Simulation summary

We ran the study of doping limits (r2SCAN+rVV10, against HSE06's band edges) on AlCdCuTe3 in Cm, monoclinic and found that its EC − EF at the n-type doping limit is 0.81 eV and its lowest Fermi level attainable by p-type doping, referenced to the VBM is -0.10 eV.
We ran the study of doping limits (r2SCAN+rVV10, against HSE06's band edges) on layered perovskite Ti2Ca3O7 and found that its EC − EF at the n-type doping limit is -0.94 eV and its lowest Fermi level attainable by p-type doping, referenced to the VBM is 1.37 eV.
When Zn2Sb2O7 in C2/c, monoclinic is calculated with the study of doping limits (r2SCAN, against HSE06's band edges), the EC − EF at the n-type doping limit is -0.51 eV.
When InKO2 in R-3m, rhombohedral is calculated with the study of doping limits (r2SCAN, against HSE06's band edges), the EC − EF at the n-type doping limit is -0.55 eV and the lowest Fermi level attainable by p-type doping, referenced to the VBM is 0.61 eV.
We ran the study of doping limits (r2SCAN, against HSE06's band edges) on NaBa3TaO6 in R-3c and found that its EC − EF at the n-type doping limit is 0.13 eV and its lowest Fermi level attainable by p-type doping, referenced to the VBM is 0.82 eV.
We ran the study of doping limits (r2SCAN, against HSE06's band edges) on BaAlBO4 in Cm and found that its EC − EF at the n-type doping limit is 0.91 eV.
We ran the study of doping limits (r2SCAN, against HSE06's band edges) on AlCuTeSe in Cc, monoclinic and found that its EC − EF at the n-type doping limit is 1.19 eV, its lowest Fermi level attainable by p-type doping, referenced to the VBM is -0.12 eV and its lesser of the p-type doping limit above EV and the n-type doping limit below EC is -0.12 eV.
When Lu2CaO4 in Pnma, orthorhombic is calculated with the study of doping limits (r2SCAN, against HSE06's band edges), the EC − EF at the n-type doping limit is 0.62 eV and the lowest Fermi level attainable by p-type doping, referenced to the VBM is 1.11 eV.
We ran the study of doping limits (r2SCAN, against HSE06's band edges) on Zn4HgSe5 in R3m, rhombohedral and found that its EC − EF at the n-type doping limit is 0.21 eV and its lowest Fermi level attainable by p-type doping, referenced to the VBM is -0.37 eV.
We ran the study of doping limits (r2SCAN+rVV10, against HSE06's band edges) on SbSiTe3 in P-31m, trigonal and found that its EC − EF at the n-type doping limit is 0.35 eV and its lowest Fermi level attainable by p-type doping, referenced to the VBM is -0.54 eV.
When Bi2Se2S in Pnma, orthorhombic is calculated with the study of doping limits (r2SCAN+rVV10, against HSE06's band edges), the EC − EF at the n-type doping limit is -0.01 eV and the lowest Fermi level attainable by p-type doping, referenced to the VBM is 0.24 eV.
When ZnLi2SiTe4 in I-42m, tetragonal is calculated with the study of doping limits (r2SCAN, against HSE06's band edges), the EC − EF at the n-type doping limit is 0.79 eV, the lowest Fermi level attainable by p-type doping, referenced to the VBM is 0.49 eV and the higher of the two doping limits, each measured into the gap from its band edge is 0.79 eV.
We ran the study of doping limits (r2SCAN+rVV10, against HSE06's band edges) on CdHg2Te2S in Cmc21, orthorhombic and found that its EC − EF at the n-type doping limit is -0.50 eV, its lowest Fermi level attainable by p-type doping, referenced to the VBM is -0.08 eV and its higher of the two doping limits, each measured into the gap from its band edge is -0.08 eV.
We ran the study of doping limits (r2SCAN+rVV10, against HSE06's band edges) on AlLiGeS4 in I-4, tetragonal and found that its EC − EF at the n-type doping limit is 1.01 eV, its lowest Fermi level attainable by p-type doping, referenced to the VBM is 1.38 eV and its lesser of the p-type doping limit above EV and the n-type doping limit below EC is 1.01 eV.
When wurtsalt ZrZnN2 is calculated with the study of doping limits (r2SCAN, against HSE06's band edges), the EC − EF at the n-type doping limit is 1.01 eV and the lowest Fermi level attainable by p-type doping, referenced to the VBM is 1.18 eV.
When HfGeTe3 in Pnma, orthorhombic is calculated with the study of doping limits (r2SCAN+rVV10, against HSE06's band edges), the EC − EF at the n-type doping limit is 0.00 eV and the lowest Fermi level attainable by p-type doping, referenced to the VBM is -0.43 eV.
When TaNd3O7 in C2221, orthorhombic is calculated with the study of doping limits (r2SCAN, against HSE06's band edges), the EC − EF at the n-type doping limit is 0.69 eV and the lowest Fermi level attainable by p-type doping, referenced to the VBM is 1.25 eV.
When Mg2Al2S5 in P-3m1 is calculated with the study of doping limits (r2SCAN+rVV10, against HSE06's band edges), the EC − EF at the n-type doping limit is 0.75 eV and the lowest Fermi level attainable by p-type doping, referenced to the VBM is 0.93 eV.
When Sc2TeSe2 in Immm is calculated with the study of doping limits (r2SCAN+rVV10, against HSE06's band edges), the EC − EF at the n-type doping limit is -0.41 eV and the lowest Fermi level attainable by p-type doping, referenced to the VBM is 0.15 eV.
When Ba3Si2As4 in C2/c, monoclinic is calculated with the study of doping limits (r2SCAN+rVV10, against HSE06's band edges), the EC − EF at the n-type doping limit is -0.54 eV.
We ran the study of doping limits (r2SCAN, against HSE06's band edges) on NaGe2N3 in Cmc21, orthorhombic and found that its EC − EF at the n-type doping limit is -0.29 eV and its lowest Fermi level attainable by p-type doping, referenced to the VBM is 0.92 eV.
When TiAg2O3 in C2/c, monoclinic is calculated with the study of doping limits (r2SCAN, against HSE06's band edges), the EC − EF at the n-type doping limit is 1.13 eV and the lowest Fermi level attainable by p-type doping, referenced to the VBM is 0.92 eV.
We ran the study of doping limits (r2SCAN+rVV10, against HSE06's band edges) on Ca3GaAs3 in Pnma and found that its EC − EF at the n-type doping limit is -0.15 eV and its lowest Fermi level attainable by p-type doping, referenced to the VBM is -0.30 eV.
When orthorhombic InS is calculated with the study of doping limits (r2SCAN+rVV10, against HSE06's band edges), the EC − EF at the n-type doping limit is -0.29 eV and the lowest Fermi level attainable by p-type doping, referenced to the VBM is 0.09 eV.
We ran the study of doping limits (r2SCAN, against HSE06's band edges) on BeCd3Se4 in P-43m, cubic and found that its EC − EF at the n-type doping limit is -0.38 eV, its lowest Fermi level attainable by p-type doping, referenced to the VBM is -0.12 eV and its higher of the two doping limits, each measured into the gap from its band edge is -0.12 eV.
We ran the study of doping limits (r2SCAN, against HSE06's band edges) on In2GeSe in I-42d, tetragonal and found that its EC − EF at the n-type doping limit is -0.756 eV and its lowest Fermi level attainable by p-type doping, referenced to the VBM is 0.38 eV.
When Li2In2SiS6 in Cc is calculated with the study of doping limits (r2SCAN, against HSE06's band edges), the EC − EF at the n-type doping limit is 0.33 eV.
We ran the study of doping limits (r2SCAN, against HSE06's band edges) on GaLaSe2 in Pm, monoclinic and found that its EC − EF at the n-type doping limit is 0.11 eV.
We ran the study of doping limits (r2SCAN+rVV10, against HSE06's band edges) on AlGaSb2 in R3m, rhombohedral and found that its EC − EF at the n-type doping limit is -0.27 eV, its lowest Fermi level attainable by p-type doping, referenced to the VBM is -0.70 eV and its lesser of the p-type doping limit above EV and the n-type doping limit below EC is -0.70 eV.
We ran the study of doping limits (r2SCAN, against HSE06's band edges) on alpha-AlAgO2 and found that its EC − EF at the n-type doping limit is 0.56 eV and its lowest Fermi level attainable by p-type doping, referenced to the VBM is -0.64 eV.
We ran the study of doping limits (r2SCAN, against HSE06's band edges) on chalcopyrite GaAgSe2 in I-42d, tetragonal and found that its EC − EF at the n-type doping limit is 0.27 eV and its lowest Fermi level attainable by p-type doping, referenced to the VBM is -0.25 eV.
When chalcopyrite AlAgSe2 is calculated with the study of doping limits (r2SCAN, against HSE06's band edges), the EC − EF at the n-type doping limit is 0.80 eV, the lowest Fermi level attainable by p-type doping, referenced to the VBM is -0.15 eV and the higher of the two doping limits, each measured into the gap from its band edge is 0.80 eV.